## Zn₂Cu₁₅Ca₂ (space group R3̄m, no. 166)
DFT-r2SCAN results
ratio of absorption cross-section to particle volume for a small sphere suspended in water at wavelengths of 400 to 700 nm: 22 μm²/μm³
ratio of absorption cross-section to particle volume for a small sphere suspended in water at wavelengths of 700 to 1350 nm: 2.0 μm²/μm³

## Sr2Pt4GaAs3 (space group P-4m2)
DFT-r2SCAN results
ratio of absorption cross-section to particle volume for a small sphere suspended in water at wavelengths of 400 to 700 nm: 25 μm²/μm³
ratio of absorption cross-section to particle volume for a small sphere suspended in water at wavelengths of 700 to 1350 nm: 7.5 μm²/μm³

## FeZrAs (space group I4/mmm, no. 139)
DFT-r2SCAN results
ratio of absorption cross-section to particle volume for a small sphere suspended in water at wavelengths of 400 to 700 nm: 15 μm²/μm³
ratio of absorption cross-section to particle volume for a small sphere suspended in water at wavelengths of 700 to 1350 nm: 5.1 μm²/μm³

## InZn₁₁ (space group I4₁/amd, no. 141)
DFT-r2SCAN results
ratio of absorption cross-section to particle volume for a small sphere suspended in water at wavelengths of 400 to 700 nm: 5.0 μm²/μm³
ratio of absorption cross-section to particle volume for a small sphere suspended in water at wavelengths of 700 to 1350 nm: 1.7 μm²/μm³

## Ga2GeTe4 (space group I-42m)
r2SCAN+rVV10 results
ratio of absorption cross-section to particle volume for a small sphere suspended in water at wavelengths of 400 to 700 nm: 7.1 μm²/μm³
ratio of absorption cross-section to particle volume for a small sphere suspended in water at wavelengths of 700 to 1350 nm: 3.0 μm²/μm³

## SnAlAu₃ (space group C2/m, no. 12)
DFT-r2SCAN results
ratio of absorption cross-section to particle volume for a small sphere suspended in water at wavelengths of 400 to 700 nm: 17 μm²/μm³
ratio of absorption cross-section to particle volume for a small sphere suspended in water at wavelengths of 700 to 1350 nm: 2.8 μm²/μm³

## PdTbAs (space group Pnma, no. 62)
DFT-r2SCAN results
ratio of absorption cross-section to particle volume for a small sphere suspended in water at wavelengths of 400 to 700 nm: 11 μm²/μm³
ratio of absorption cross-section to particle volume for a small sphere suspended in water at wavelengths of 700 to 1350 nm: 2.8 μm²/μm³

## ScMnRu2C (space group P4/mmm)
DFT-r2SCAN results
ratio of absorption cross-section to particle volume for a small sphere suspended in water at wavelengths of 400 to 700 nm: 9.9 μm²/μm³
ratio of absorption cross-section to particle volume for a small sphere suspended in water at wavelengths of 700 to 1350 nm: 5.2 μm²/μm³